DFT results

1. BaFe2Si (P63/mmc): HISS (remark: doubtful: the cell isn't fully relaxed) density of states within about 0.2 eV of the Fermi level 0.534 states/eV per atom, spin polarisation near the Fermi level -67.20 %, largest spin moment on one atom 2.945 μB
2. B31 rhodium monogermanide, [010]–[001] shear strain: +1.5%: optB86b-vdW density of states within about 0.2 eV of the Fermi level 0.485 states/eV per atom, energy relative to the unstrained cell 0.772 meV/atom, shear stress 1.079 GPa
3. Pd3Cu3Sn2 (Pmmm), at the lattice parameters of Ni3Cu3Sn2: DFT-r2SCAN density of states within about 0.2 eV of the Fermi level 0.340 states/eV per atom, shear modulus (Hill average) 67.90 GPa, Young's modulus (Hill average) 188.6 GPa, Poisson's ratio (Hill average) 0.389, longitudinal speed of sound in a polycrystal 5.638 km/s, transverse speed of sound in a polycrystal 2.402 km/s
4. AgCu4Mg3Zn (Fmm2): HISS density of states within about 0.2 eV of the Fermi level 0.225 states/eV per atom
5. silicon(IV) sulfide (SiS2) (P63/mmc): rVV10 density of states within about 0.2 eV of the Fermi level 0.158 states/eV per atom, energy relative to the P6322 structure 274.0 meV/atom
6. LaCoZn3 (Pm-3m), at 5 GPa: WC density of states within about 0.2 eV of the Fermi level 0.770 states/eV per atom, largest spin moment on one atom 0.000 μB
7. Mo5Ni4 (I4/mmm), +2% uniaxial strain along [110]: DFT-r2SCAN density of states within about 0.2 eV of the Fermi level 0.919 states/eV per atom, energy relative to the unstrained cell 2.578 meV/atom, uniaxial stress, positive in tension 2.966 GPa
8. Ta2CrMn3 (R-3m), parallel (FM) spin order: AM05 density of states within about 0.2 eV of the Fermi level 1.315 states/eV per atom, spin polarisation near the Fermi level 10.81 %, largest spin moment on one atom 0.787 μB
9. L12 trinickel silicide: DFT-PBEsol density of states within about 0.2 eV of the Fermi level 0.553 states/eV per atom, mean Fermi velocity 1.504 10⁵ m/s
10. Sr2Au6Ge (Fm-3m), at the lattice parameters of Sr2Au6Sn: DFT-r2SCAN density of states within about 0.2 eV of the Fermi level 0.318 states/eV per atom
11. NbInF3 (Pm-3m): DFT (LDA) density of states within about 0.2 eV of the Fermi level 1.281 states/eV per atom
12. ZrTi3Si2 (Fmm2): DFT-r2SCAN density of states within about 0.2 eV of the Fermi level 0.468 states/eV per atom